Relaxed structures from a DFT study of interstitial As in Ga3AlP4 (P-43m)

They can include metastable forms and reference structures, such as a clean host or a free molecule. Learned potentials proposed many of the starting structures, and made any amorphous part.

A periodic cell (Al6AsGa18P24, charge +2, atomic moments summing to 0.6 μB), relaxed in r2SCAN with forces of up to 0.14 eV/Å left:
49
Lattice="-5.4595 -5.4595 5.4595 -5.4595 5.4595 5.4595 -5.4595 0 -10.9189" pbc="T T T"
Ga -8.174 -0.042 -8.196
P -6.804 1.3 -6.825
Ga -8.255 -2.759 -5.473
Al -10.915 -0.021 -5.454
Ga -8.184 2.684 -5.547
Al -10.907 5.415 -5.451
Al -5.539 -0.159 -5.448
P -9.554 1.396 -4.151
P -9.531 -4.156 -4.088
P -12.261 -1.381 -4.089
P -6.902 -1.448 -4.063
P -12.283 4.077 -4.092
P -4.125 1.129 -3.973
Ga -8.129 0.123 -2.833
Ga -10.938 2.695 -2.759
Ga -10.929 -2.792 -2.748
Ga -5.472 -2.712 -2.704
Ga -2.638 -0.131 -2.652
Ga -13.641 -0.028 -2.735
P -9.695 -1.076 -1.525
P -14.995 -1.372 -1.374
P -12.337 1.398 -1.386
P -6.779 1.371 -1.38
P -9.545 4.012 -1.384
P -4.103 -1.403 -1.314
As -8.872 -3.958 -0.717
Al -11.004 0.122 0.024
Al -5.361 0.083 -0.002
Ga -8.174 2.703 0.006
Ga -8.218 -1.808 0.075
P -12.208 -1.477 1.244
P -9.562 1.372 1.399
P -4.026 1.386 1.391
P -6.795 4.012 1.389
P -6.669 -1.177 1.525
Ga -13.611 -0.214 2.569
Ga -10.876 -2.711 2.722
Ga -5.425 -2.811 2.761
Ga -8.191 0.095 2.836
Ga -5.419 2.693 2.76
P -12.166 1.097 4.011
P -6.802 -4.135 4.11
P -9.491 -1.4 4.094
P -4.11 -1.374 4.088
P -6.8 1.397 4.154
Ga -8.132 -2.751 5.469
Al -10.847 -0.123 5.535
Ga -8.179 2.716 5.501
P -9.541 1.336 6.825

A periodic cell (Al6AsGa18P24, charge +1), relaxed in r2SCAN with forces of up to 0.21 eV/Å left:
49
Lattice="-5.4595 -5.4595 5.4595 -5.4595 5.4595 5.4595 -5.4595 0 -10.9189" pbc="T T T"
Ga -8.13 -0.042 -8.142
P -6.807 1.347 -6.81
Ga -8.231 -2.875 -5.59
Al -5.479 -0.032 -5.475
Ga -8.188 2.714 -5.5
P -6.866 -1.544 -4.269
P -9.602 1.372 -4.187
P -9.572 -4.126 -4.117
Ga -8.41 -0.219 -3.022
Ga -10.942 -2.77 -2.76
Ga -10.933 2.705 -2.767
Ga -2.736 0.046 -2.656
As -6.266 0.518 -2.277
P -12.277 1.301 -1.456
P -14.999 -1.357 -1.376
P -9.582 -1.405 -1.4
P -4.078 -1.421 -1.356
P -9.586 4.105 -1.413
P -6.315 2.061 -0.698
Ga -8.151 -2.713 -0.062
Al -10.922 0.003 -0.057
Ga -8.323 2.883 0.099
Al -5.279 -0.05 0.154
P -9.529 -4.09 1.332
P -6.815 -1.36 1.344
P -12.307 -1.339 1.318
P -9.563 1.341 1.345
P -6.853 4.175 1.447
P -3.992 1.371 1.46
Ga -10.75 -2.486 2.593
Ga -5.461 -2.748 2.708
Ga -13.665 0.004 2.708
Ga -8.133 0.048 2.696
Ga -10.942 2.698 2.694
Ga -5.446 2.756 2.729
P -6.811 -4.079 4.115
P -4.091 -1.403 4.066
P -9.469 -1.281 4.117
P -12.285 1.337 4.067
P -6.789 1.368 4.061
Al -5.47 -0.037 5.403
Ga -8.163 -2.742 5.467
Al -10.939 0.006 5.474
Ga -8.159 2.672 5.451
Al -5.467 5.432 5.452
P -6.815 -1.378 6.801
P -9.556 1.351 6.81
P -6.829 4.07 6.808
Ga -8.195 -0.039 8.136

A periodic cell (Al6AsGa18P24, charge +2, atomic moments summing to 0.6 μB), relaxed in r2SCAN with forces of up to 0.24 eV/Å left:
49
Lattice="-5.4595 -5.4595 5.4595 -5.4595 5.4595 5.4595 -5.4595 0 -10.9189" pbc="T T T"
P -6.785 -1.304 -9.537
P -9.529 -1.322 -6.811
P -6.822 1.365 -6.834
Ga -8.191 -2.735 -5.46
Al -5.488 -0.021 -5.484
Ga -8.182 2.716 -5.463
Al -10.905 0.01 -5.43
P -9.517 -4.106 -4.105
P -12.19 -1.46 -4.095
P -6.87 -1.336 -4.105
P -9.566 1.387 -4.099
P -4.128 1.352 -4.141
Ga -5.522 -2.688 -2.757
Ga -2.74 0.054 -2.792
Ga -5.505 2.67 -2.791
Ga -10.859 -2.792 -2.715
Ga -8.231 0.01 -2.74
Ga -10.905 2.735 -2.744
Ga -13.467 -0.168 -2.605
P -6.87 -4.074 -1.369
P -9.58 -1.347 -1.374
P -4.133 -1.299 -1.398
P -12.273 1.393 -1.372
P -6.872 1.377 -1.388
P -9.57 4.097 -1.376
Ga -8.256 -2.689 0.01
Al -16.337 0.031 -0.014
Al -10.941 0.003 0.001
Al -5.516 0.065 -0.002
Ga -8.233 2.725 -0.018
As -4.951 -3.197 0.698
P -4.09 1.364 1.337
P -12.292 -1.372 1.35
P -6.995 -1.196 1.385
P -9.639 1.428 1.355
P -6.863 4.067 1.369
Ga -13.672 -0.04 2.704
Ga -2.733 0.04 2.717
Ga -8.341 0.115 2.745
Ga -5.417 2.744 2.673
Ga -5.737 -2.417 2.95
P -9.564 -1.455 4.011
P -6.775 1.348 4.028
P -6.837 -4.104 4.082
P -4.101 4.082 4.09
Al -11.048 -0.215 5.286
Ga -7.934 2.937 5.261
Ga -8.187 -2.735 5.462
P -8.905 0.716 6.278

A periodic cell (Al6AsGa18P24, atomic moments summing to 0.5 μB), relaxed in r2SCAN with forces of up to 0.16 eV/Å left:
49
Lattice="-5.4595 -5.4595 5.4595 -5.4595 5.4595 5.4595 -5.4595 0 -10.9189" pbc="T T T"
Ga -8.134 -0.049 -8.156
P -6.826 1.322 -6.792
Ga -8.203 -2.871 -5.573
Ga -8.177 2.709 -5.463
Al -10.903 5.434 -5.46
Al -5.473 -0.007 -5.416
P -6.862 -1.539 -4.24
P -9.613 1.363 -4.171
P -9.548 -4.13 -4.101
P -12.244 -1.391 -4.109
P -12.264 4.063 -4.104
Ga -8.471 -0.27 -2.994
Ga -10.948 -2.808 -2.732
Ga -10.914 2.713 -2.737
Ga -2.702 0.064 -2.649
As -6.409 0.508 -2.238
P -9.609 -1.458 -1.366
P -14.977 -1.365 -1.364
P -4.036 -1.406 -1.354
P -12.261 1.284 -1.441
P -9.588 4.133 -1.375
P -6.364 2.095 -0.655
Ga -8.121 -2.733 -0.039
Al -10.916 -0.02 -0.022
Al -5.322 0.007 0.059
Ga -8.329 2.907 0.145
P -9.473 -4.076 1.337
P -6.786 -1.337 1.318
P -12.274 -1.376 1.363
P -9.56 1.343 1.359
P -3.981 1.355 1.431
P -6.823 4.198 1.46
Ga -5.442 -2.729 2.685
Ga -10.746 -2.588 2.661
Ga -13.636 -0.013 2.727
Ga -8.102 0.054 2.688
Ga -10.916 2.711 2.718
Ga -5.412 2.752 2.71
P -6.773 -4.058 4.122
P -4.078 -1.41 4.074
P -9.429 -1.274 4.087
P -12.258 1.344 4.073
P -6.757 1.377 4.053
Al -5.461 -0.034 5.402
Ga -8.135 2.685 5.433
Ga -8.153 -2.728 5.462
Al -10.906 -0.009 5.453
P -9.528 1.352 6.8
Ga -8.176 -0.046 8.135

A periodic cell (Al6AsGa18P24, charge +4, net moment 1 μB), relaxed in HSE06:
49
Lattice="-5.4595 -5.4595 5.4595 -5.4595 5.4595 5.4595 -5.4595 0 -10.9189" pbc="T T T"
Ga -8.149 0.05 -8.033
P -9.501 -1.384 -6.788
P -6.732 1.39 -6.801
Ga -8.066 -2.711 -5.485
Al -5.397 -0.007 -5.453
Al -10.85 0.009 -5.442
Ga -8.068 2.714 -5.391
P -9.394 -4.064 -4.058
P -12.196 -1.35 -4.071
P -6.773 -1.338 -4.093
P -9.479 1.36 -4.115
P -12.248 4.107 -4.109
Ga -2.713 -0.031 -2.892
Ga -10.86 -2.731 -2.726
Ga -13.532 0.045 -2.735
Ga -8.148 -0.009 -2.726
Ga -10.741 2.673 -2.671
P -14.859 -1.398 -1.382
P -9.5 -1.373 -1.385
P -4.082 -1.366 -1.362
P -12.198 1.385 -1.375
P -6.796 1.379 -1.391
P -9.488 4.124 -1.36
Ga -8.159 -2.732 -0.028
As -16.166 0.013 0.007
Al -10.839 -0.003 -0.018
Al -5.587 -0.002 0.017
Al -2.766 0.004 -0.003
Ga -8.157 2.713 -0.025
P -9.522 -4.065 1.343
P -6.763 4.08 1.314
P -12.182 -1.353 1.36
P -6.823 -1.408 1.398
P -9.491 1.367 1.351
P -4.077 1.384 1.385
Ga -10.965 2.638 2.63
Ga -10.868 -2.738 2.73
Ga -5.326 -2.666 2.668
Ga -13.532 -0.053 2.749
Ga -8.166 0.001 2.714
Ga -5.518 2.822 2.812
P -6.8 -4.093 4.102
P -9.525 -1.347 4.069
P -6.756 1.315 4.077
P -12.238 1.372 4.106
Al -10.872 0.006 5.433
Ga -8.166 2.582 5.419
Ga -8.165 -2.56 5.493
P -9.514 1.317 6.845

A periodic cell (Al6AsGa18P24, charge +3), relaxed in HSE06 with forces of up to 0.13 eV/Å left:
49
Lattice="-5.4595 -5.4595 5.4595 -5.4595 5.4595 5.4595 -5.4595 0 -10.9189" pbc="T T T"
Al -5.599 0.109 -10.764
P -7.216 1.762 -9.141
As -6.925 1.431 -6.799
P -9.698 4.182 -6.676
P -9.697 -1.544 -6.637
Ga -8.137 -2.771 -5.361
Al -5.365 -0.076 -5.42
Al -10.947 -0.034 -5.382
Ga -8.364 2.832 -5.342
P -6.816 -1.329 -4.062
P -9.528 -4.1 -4.006
P -12.401 -1.454 -3.955
P -9.591 1.315 -4.013
P -12.319 4.04 -4.025
Ga -5.467 -2.707 -2.677
Ga -2.78 -0.034 -2.735
Ga -8.11 0.059 -2.672
Ga -10.937 2.69 -2.657
Ga -5.506 2.72 -2.74
Ga -10.556 -2.592 -2.559
Ga -13.763 0.003 -2.579
P -9.536 4.049 -1.351
P -6.829 -4.062 -1.315
P -4.072 -1.384 -1.321
P -12.304 1.339 -1.315
P -6.769 1.397 -1.276
P -9.434 -1.201 -1.18
Al -5.404 -0.022 0.008
Ga -8.129 -2.707 0.081
Al -10.963 0.044 0.105
Ga -8.19 2.724 0.053
P -9.563 -4.067 1.372
P -12.33 -1.36 1.404
P -6.778 -1.306 1.429
P -9.575 1.408 1.412
P -6.829 4.071 1.42
P -4.024 1.441 1.492
Ga -5.51 -2.783 2.733
Ga -8.185 0.063 2.725
Ga -13.627 -0.011 2.826
Ga -2.898 -0.37 2.878
Ga -5.501 2.781 2.871
P -9.703 -1.213 4.004
P -6.895 -4.107 4.088
P -6.834 1.326 4.178
Ga -8.35 -2.615 5.141
Al -10.984 0.036 5.537
Ga -8.212 2.693 5.505
P -9.562 1.337 6.877

A periodic cell (Al6AsGa18P24, charge +2, net moment 1 μB), relaxed in HSE06:
49
Lattice="-5.4595 -5.4595 5.4595 -5.4595 5.4595 5.4595 -5.4595 0 -10.9189" pbc="T T T"
As -6.859 1.202 -6.734
Ga -8.244 -2.685 -5.391
Ga -8.251 2.85 -5.39
Al -5.375 -0.121 -5.317
P -9.493 -4.319 -4.07
P -9.559 1.388 -4.074
P -6.88 -1.374 -4.003
P -4.116 1.351 -4.016
P -11.557 -3.999 -3.472
Ga -2.766 -0.025 -2.667
Ga -8.151 0.099 -2.692
Ga -10.967 2.707 -2.681
Ga -5.449 2.725 -2.653
Ga -5.494 -2.723 -2.646
Ga -11.026 -1.931 -2.583
P -6.849 -4.102 -1.308
P -4.135 -1.366 -1.307
P -12.349 1.383 -1.275
P -6.814 1.39 -1.292
P -9.576 4.019 -1.307
P -9.458 -1.187 -1.175
Al -5.49 -0.015 0.042
Ga -8.2 -2.789 0.083
Al -10.957 0.1 0.134
Ga -8.201 2.704 0.073
P -12.255 -1.373 1.425
P -6.89 -1.347 1.396
P -4.131 1.335 1.413
P -6.868 4.099 1.408
P -9.576 1.406 1.466
Ga -5.52 2.705 2.717
Ga -5.59 -2.739 2.76
Ga -2.932 -0.181 2.75
Ga -8.243 -0.015 2.783
Ga -13.604 -0.112 2.88
P -6.867 -4.119 4.145
P -6.888 1.392 4.093
P -4.132 4.057 4.058
P -9.581 -1.359 4.167
P -4.256 -1.439 4.202
Al -5.498 0.116 5.449
Al -5.534 5.332 5.41
Ga -8.234 -2.766 5.505
Al -10.965 -0.014 5.516
Ga -8.253 2.702 5.48
P -7.026 -1.097 6.772
P -9.665 1.418 6.854
P -6.883 4.029 6.866
Ga -8.348 0.15 8.278

A periodic cell (Al6AsGa18P24, charge +1), relaxed in HSE06 with forces of up to 0.17 eV/Å left:
49
Lattice="-5.4595 -5.4595 5.4595 -5.4595 5.4595 5.4595 -5.4595 0 -10.9189" pbc="T T T"
As -6.867 1.093 -6.7
Ga -8.199 2.817 -5.452
Ga -8.272 -2.71 -5.339
Al -5.374 -0.161 -5.29
P -9.432 -4.41 -4.083
P -9.547 1.404 -4.093
P -6.879 -1.39 -3.977
P -4.104 1.34 -4.022
P -11.429 -3.927 -3.343
Ga -11.04 -1.824 -2.741
Ga -2.759 -0.03 -2.657
Ga -8.153 0.108 -2.693
Ga -10.976 2.695 -2.69
Ga -5.427 2.717 -2.655
Ga -5.501 -2.735 -2.63
P -6.853 -4.117 -1.301
P -4.139 -1.372 -1.298
P -12.368 1.397 -1.267
P -6.811 1.395 -1.294
P -9.573 4.006 -1.315
P -9.502 -1.173 -1.222
Ga -8.237 -2.776 0.04
Al -5.493 -0.014 0.049
Al -10.969 0.096 0.12
Ga -8.203 2.703 0.074
P -12.229 -1.412 1.409
P -6.922 -1.348 1.383
P -4.114 1.315 1.418
P -6.862 4.101 1.402
P -9.59 1.404 1.46
Ga -5.495 2.716 2.697
Ga -5.634 -2.73 2.773
Ga -2.918 -0.202 2.781
Ga -8.254 -0.01 2.782
Ga -13.564 -0.157 2.866
P -6.884 1.419 4.055
P -4.147 4.065 4.069
P -6.876 -4.128 4.169
P -4.277 -1.455 4.215
P -9.565 -1.373 4.178
Al -5.504 0.151 5.418
Al -10.956 -0.014 5.516
Ga -8.249 2.691 5.486
Al -5.528 5.347 5.468
Ga -8.19 -2.749 5.561
P -7.09 -0.955 6.727
P -9.706 1.452 6.862
P -6.898 4.019 6.869
Ga -8.395 0.187 8.289

A periodic cell (Al6AsGa18P24, net moment 1 μB), relaxed in HSE06:
49
Lattice="-5.4595 -5.4595 5.4595 -5.4595 5.4595 5.4595 -5.4595 0 -10.9189" pbc="T T T"
P -6.841 1.357 -6.841
P -9.556 -1.253 -6.727
Ga -8.214 -2.725 -5.451
Al -5.482 -0.018 -5.508
Ga -8.209 2.701 -5.457
P -9.542 -4.146 -4.133
P -12.206 -1.467 -4.067
P -6.864 -1.331 -4.118
P -9.581 1.383 -4.069
Ga -5.507 -2.675 -2.752
Ga -2.729 0.071 -2.84
Ga -5.467 2.667 -2.827
Ga -10.859 -2.811 -2.731
Ga -8.219 0.011 -2.732
Ga -10.937 2.74 -2.731
Ga -13.513 -0.164 -2.565
P -4.088 -1.263 -1.473
P -9.568 -1.364 -1.387
P -6.83 1.37 -1.396
P -9.562 4.106 -1.403
P -12.277 1.385 -1.336
Ga -8.173 -2.693 -0.033
Al -10.913 0.008 -0.003
Al -5.487 0.003 -0.018
Al -0.028 0.005 -0.015
Ga -8.187 2.752 -0.04
As -4.908 -3.202 0.912
P -9.56 -4.092 1.246
P -12.281 -1.387 1.316
P -4.115 1.365 1.329
P -9.619 1.457 1.33
P -6.811 4.125 1.315
P -1.387 -1.345 1.373
P -6.965 -1.208 1.397
Ga -13.646 -0.028 2.668
Ga -2.766 0.025 2.713
Ga -8.326 0.11 2.725
Ga -5.451 2.747 2.662
Ga -5.673 -2.442 2.998
P -9.588 -1.446 3.983
P -12.32 1.354 4.023
P -6.803 1.388 4.016
P -6.876 -4.092 4.106
P -4.132 4.057 4.122
Al -10.933 -0.074 5.314
Ga -8.093 2.86 5.299
Ga -8.219 -2.716 5.459
Al -5.519 0.056 5.52
P -8.851 0.6 6.359

A periodic cell (Al6AsGa18P24, charge -1), relaxed in HSE06:
49
Lattice="-5.4595 -5.4595 5.4595 -5.4595 5.4595 5.4595 -5.4595 0 -10.9189" pbc="T T T"
Ga -8.163 -0.034 -8.178
P -6.849 1.303 -6.778
Ga -8.229 -2.889 -5.579
Ga -8.196 2.701 -5.458
Al -5.513 0.033 -5.316
P -6.898 -1.559 -4.243
P -9.576 -4.146 -4.103
P -12.254 -1.394 -4.117
P -9.631 1.354 -4.149
P -12.267 4.067 -4.104
Ga -8.506 -0.299 -2.941
Ga -10.987 -2.83 -2.728
Ga -2.713 0.064 -2.675
Ga -10.921 2.729 -2.718
As -6.429 0.44 -2.287
P -14.989 -1.366 -1.375
P -4.007 -1.421 -1.361
P -12.271 1.277 -1.445
P -9.665 -1.497 -1.344
P -9.642 4.181 -1.341
P -6.353 2.156 -0.723
Al -5.405 0.021 -0.074
Ga -8.116 -2.733 -0.034
Al -10.936 -0.025 -0.012
Ga -8.324 2.908 0.093
P -6.769 -1.323 1.286
P -9.554 1.347 1.332
P -9.485 -4.019 1.368
P -12.311 -1.361 1.362
P -4.008 1.326 1.359
P -6.819 4.195 1.434
Ga -5.444 -2.727 2.658
Ga -10.808 -2.556 2.714
Ga -8.066 0.078 2.657
Ga -10.909 2.728 2.706
Ga -5.39 2.746 2.661
Ga -13.657 -0.004 2.75
P -9.385 -1.23 4.046
P -6.721 1.388 4.036
P -6.781 -4.052 4.101
P -4.088 -1.415 4.062
P -12.244 1.35 4.066
Ga -8.168 -2.714 5.437
Al -10.892 -0.029 5.424
Al -5.46 -0.034 5.401
Ga -8.112 2.68 5.416
Al -5.464 5.435 5.44
P -9.528 1.349 6.775
Ga -8.186 -0.045 8.124

A periodic cell (Al6AsGa18P24, charge +5), relaxed in HSE06:
49
Lattice="-5.4595 -5.4595 5.4595 -5.4595 5.4595 5.4595 -5.4595 0 -10.9189" pbc="T T T"
Ga -8.144 0.099 -8.025
P -9.49 -1.378 -6.811
P -6.742 1.416 -6.772
Ga -8.081 -2.713 -5.496
Al -10.842 0.008 -5.443
Al -5.401 -0.004 -5.43
Ga -8.087 2.73 -5.359
P -9.443 -4.087 -4.083
P -6.793 -1.345 -4.094
P -9.492 1.359 -4.104
P -12.192 4.156 -4.139
P -12.19 -1.335 -4.046
Ga -2.694 -0.087 -2.9
Ga -10.875 -2.725 -2.707
Ga -8.153 -0.014 -2.722
Ga -13.542 0.075 -2.738
Ga -10.736 2.644 -2.629
P -14.889 -1.359 -1.362
P -9.497 -1.383 -1.382
P -4.089 -1.363 -1.366
P -12.208 1.372 -1.356
P -6.805 1.38 -1.395
P -9.503 4.132 -1.352
Ga -8.165 -2.754 -0.031
As -16.185 0.011 0.005
Al -10.835 -0.015 -0.01
Al -5.609 0 0.013
Al -2.797 0.017 -0.01
Ga -8.16 2.714 -0.03
P -9.487 1.366 1.348
P -6.736 4.073 1.285
P -9.498 -4.081 1.377
P -12.181 -1.354 1.371
P -6.846 -1.409 1.383
P -4.086 1.39 1.387
Ga -5.313 -2.622 2.62
Ga -10.988 2.618 2.609
Ga -10.869 -2.749 2.734
Ga -13.542 -0.07 2.749
Ga -8.176 -0.006 2.711
Ga -5.535 2.821 2.807
P -6.719 -4.13 4.132
P -9.497 -1.386 4.07
P -6.743 1.298 4.061
P -12.244 1.358 4.1
Al -10.84 0.006 5.41
Ga -8.144 2.593 5.363
Ga -8.142 -2.558 5.536
P -9.492 1.357 6.821

A periodic cell (Al6AsGa18P24, charge +4, net moment 1 μB), relaxed in DD-RSH-CAM:
49
Lattice="-5.4595 -5.4595 5.4595 -5.4595 5.4595 5.4595 -5.4595 0 -10.9189" pbc="T T T"
Ga -8.15 0.047 -8.032
P -9.507 -1.384 -6.783
P -6.729 1.387 -6.799
Ga -8.063 -2.709 -5.485
Al -5.398 -0.007 -5.452
Al -10.851 0.009 -5.442
Ga -8.066 2.714 -5.389
P -9.395 -4.068 -4.061
P -12.192 -1.348 -4.073
P -6.769 -1.334 -4.092
P -9.484 1.359 -4.119
P -12.245 4.111 -4.116
Ga -2.712 -0.033 -2.893
Ga -10.86 -2.733 -2.727
Ga -13.531 0.046 -2.735
Ga -8.15 -0.007 -2.727
Ga -10.745 2.677 -2.675
P -14.861 -1.394 -1.376
P -9.503 -1.37 -1.385
P -4.086 -1.363 -1.358
P -12.195 1.383 -1.373
P -6.794 1.376 -1.388
P -9.493 4.129 -1.359
Ga -8.16 -2.731 -0.028
As -16.166 0.014 0.008
Al -10.838 -0.002 -0.02
Al -5.586 -0.003 0.018
Al -2.768 0.004 -0.003
Ga -8.159 2.715 -0.027
P -9.525 -4.067 1.34
P -9.492 1.364 1.346
P -6.758 4.081 1.309
P -6.822 -1.407 1.397
P -12.177 -1.349 1.357
P -4.08 1.38 1.383
Ga -10.961 2.639 2.631
Ga -10.869 -2.738 2.73
Ga -5.329 -2.669 2.671
Ga -8.167 0.001 2.714
Ga -13.529 -0.053 2.75
Ga -5.515 2.822 2.812
P -6.797 -4.1 4.107
P -9.529 -1.344 4.07
P -6.751 1.311 4.078
P -12.234 1.372 4.109
Al -10.872 0.006 5.432
Ga -8.167 2.579 5.418
Ga -8.165 -2.561 5.493
P -9.519 1.313 6.844

A periodic cell (Al6AsGa18P24, charge +3), relaxed in DD-RSH-CAM with forces of up to 0.10 eV/Å left:
49
Lattice="-5.4595 -5.4595 5.4595 -5.4595 5.4595 5.4595 -5.4595 0 -10.9189" pbc="T T T"
Al -5.6 0.109 -10.765
P -6.86 -1.412 -9.484
P -7.207 1.753 -9.144
As -6.921 1.427 -6.802
P -9.704 -1.547 -6.629
Ga -8.136 -2.773 -5.36
Al -5.362 -0.076 -5.422
Al -10.95 -0.038 -5.378
Ga -8.367 2.829 -5.347
P -6.815 -1.323 -4.067
P -9.535 -4.101 -4.005
P -12.398 -1.457 -3.958
P -9.594 1.309 -4.017
Ga -5.469 -2.704 -2.677
Ga -2.78 -0.034 -2.736
Ga -8.107 0.062 -2.67
Ga -10.937 2.69 -2.66
Ga -5.506 2.719 -2.74
Ga -10.558 -2.583 -2.557
Ga -13.762 -0.003 -2.581
P -9.538 4.05 -1.351
P -6.827 -4.063 -1.313
P -4.072 -1.381 -1.318
P -12.302 1.335 -1.316
P -6.762 1.395 -1.268
P -9.433 -1.192 -1.172
Al -5.397 -0.02 0.011
Ga -8.127 -2.703 0.083
Al -10.966 0.046 0.106
Ga -8.19 2.723 0.054
P -9.565 -4.069 1.367
P -12.329 -1.36 1.398
P -6.771 -1.301 1.428
P -9.58 1.407 1.409
P -6.824 4.072 1.418
P -4.022 1.439 1.487
Ga -5.51 -2.786 2.733
Ga -8.185 0.065 2.724
Ga -13.626 -0.011 2.825
Ga -2.907 -0.367 2.881
Ga -5.497 2.776 2.87
P -9.71 -1.206 4.004
P -6.897 -4.109 4.094
P -6.83 1.321 4.182
P -4.246 4.185 4.246
Ga -8.354 -2.61 5.144
Al -10.985 0.038 5.539
Ga -8.21 2.693 5.505
P -9.561 1.332 6.875

A periodic cell (Al6AsGa18P24, charge +2, net moment 1 μB), relaxed in DD-RSH-CAM:
49
Lattice="-5.4595 -5.4595 5.4595 -5.4595 5.4595 5.4595 -5.4595 0 -10.9189" pbc="T T T"
As -6.844 1.201 -6.732
Ga -8.247 -2.686 -5.386
Ga -8.245 2.849 -5.396
Al -5.371 -0.124 -5.313
P -9.503 -4.32 -4.067
P -9.558 1.387 -4.079
P -6.878 -1.371 -4.004
P -4.119 1.349 -4.017
P -11.566 -4.002 -3.478
Ga -2.765 -0.025 -2.666
Ga -8.151 0.1 -2.691
Ga -10.969 2.703 -2.682
Ga -5.449 2.727 -2.652
Ga -5.494 -2.722 -2.644
Ga -11.029 -1.93 -2.582
P -6.846 -4.105 -1.307
P -4.137 -1.363 -1.304
P -12.349 1.38 -1.269
P -6.811 1.389 -1.289
P -9.581 4.019 -1.306
P -9.458 -1.183 -1.168
Al -5.491 -0.016 0.041
Ga -8.2 -2.791 0.082
Al -10.956 0.102 0.135
Ga -8.201 2.704 0.073
P -12.251 -1.37 1.42
P -6.889 -1.343 1.392
P -4.134 1.33 1.409
P -6.866 4.104 1.404
P -9.578 1.406 1.465
Ga -5.521 2.705 2.713
Ga -5.591 -2.738 2.759
Ga -2.931 -0.18 2.753
Ga -8.244 -0.016 2.784
Ga -13.604 -0.114 2.881
P -6.863 -4.122 4.148
P -6.885 1.392 4.093
P -4.135 4.057 4.058
P -9.581 -1.358 4.172
P -4.261 -1.437 4.207
Al -5.498 0.119 5.449
Al -5.534 5.331 5.409
Ga -8.233 -2.769 5.506
Al -10.964 -0.014 5.515
Ga -8.252 2.702 5.48
P -7.026 -1.092 6.763
P -9.668 1.417 6.85
P -6.88 4.033 6.865
Ga -8.348 0.15 8.277

A periodic cell (Al6AsGa18P24, charge +1), relaxed in DD-RSH-CAM:
49
Lattice="-5.4595 -5.4595 5.4595 -5.4595 5.4595 5.4595 -5.4595 0 -10.9189" pbc="T T T"
As -6.872 1.102 -6.708
Ga -8.2 2.818 -5.448
Ga -8.271 -2.71 -5.343
Al -5.381 -0.157 -5.296
P -9.442 -4.407 -4.09
P -9.549 1.397 -4.093
P -6.879 -1.386 -3.982
P -4.102 1.327 -4.027
P -11.435 -3.927 -3.348
Ga -11.042 -1.817 -2.74
Ga -2.752 -0.03 -2.652
Ga -8.148 0.11 -2.689
Ga -10.969 2.697 -2.688
Ga -5.422 2.716 -2.662
Ga -5.51 -2.735 -2.626
P -6.858 -4.127 -1.299
P -4.147 -1.365 -1.3
P -12.361 1.393 -1.267
P -6.795 1.393 -1.29
P -9.571 4.003 -1.298
P -9.499 -1.17 -1.215
Ga -8.237 -2.779 0.041
Al -5.491 -0.016 0.056
Al -10.966 0.098 0.12
Ga -8.198 2.692 0.08
P -12.226 -1.403 1.407
P -6.923 -1.344 1.383
P -4.116 1.313 1.42
P -6.86 4.11 1.393
P -9.599 1.404 1.464
Ga -5.498 2.718 2.692
Ga -5.631 -2.726 2.773
Ga -2.918 -0.209 2.777
Ga -8.258 -0.01 2.785
Ga -13.575 -0.159 2.866
P -6.882 1.419 4.055
P -4.148 4.06 4.067
P -6.861 -4.132 4.175
P -4.282 -1.45 4.222
P -9.566 -1.378 4.185
Al -5.505 0.155 5.418
Al -10.953 -0.013 5.514
Ga -8.252 2.693 5.481
Al -5.524 5.338 5.467
Ga -8.183 -2.754 5.565
P -7.093 -0.946 6.72
P -9.709 1.453 6.857
P -6.893 4.014 6.864
Ga -8.4 0.189 8.291

A periodic cell (Al6AsGa18P24, net moment 1 μB), relaxed in DD-RSH-CAM:
49
Lattice="-5.4595 -5.4595 5.4595 -5.4595 5.4595 5.4595 -5.4595 0 -10.9189" pbc="T T T"
P -6.84 1.355 -6.84
P -9.554 -1.244 -6.719
Al -5.483 -0.019 -5.511
Ga -8.21 2.702 -5.459
Ga -8.214 -2.724 -5.448
Al -10.978 0.059 -5.395
P -9.545 -4.151 -4.136
P -12.205 -1.462 -4.068
P -6.861 -1.327 -4.119
P -9.583 1.383 -4.069
Ga -2.729 0.072 -2.842
Ga -5.468 2.662 -2.831
Ga -10.858 -2.811 -2.731
Ga -5.508 -2.675 -2.749
Ga -8.219 0.011 -2.731
Ga -10.937 2.742 -2.73
Ga -13.516 -0.16 -2.562
P -4.089 -1.261 -1.471
P -9.571 -1.361 -1.382
P -6.827 1.366 -1.392
P -9.563 4.108 -1.4
P -12.273 1.386 -1.332
Ga -8.169 -2.692 -0.033
Al -10.913 0.009 -0.003
Al -5.487 0.001 -0.019
Al -0.029 0.005 -0.013
Ga -8.186 2.752 -0.04
As -4.913 -3.204 0.907
P -9.562 -4.096 1.237
P -12.277 -1.386 1.312
P -4.117 1.362 1.324
P -9.623 1.456 1.327
P -6.808 4.128 1.314
P -1.385 -1.342 1.371
P -6.961 -1.206 1.396
Ga -13.645 -0.031 2.667
Ga -2.767 0.026 2.712
Ga -8.327 0.111 2.727
Ga -5.45 2.746 2.66
Ga -5.669 -2.441 3.005
P -9.592 -1.448 3.981
P -12.318 1.35 4.024
P -6.799 1.384 4.02
P -6.873 -4.098 4.109
P -4.139 4.06 4.125
Al -10.935 -0.077 5.311
Ga -8.094 2.858 5.3
Ga -8.219 -2.714 5.458
P -8.855 0.594 6.349
